Computed values

At the GGA-PBEsol level, InAl5N5Sb (space group P3m1) (+1% biaxial strain in the (0001) plane) shows a volume of 13.6 Å³ per atom.

According to GGA-PBEsol, In2AlN3 (space group I-4m2) has a calculated band gap of 0.48 eV.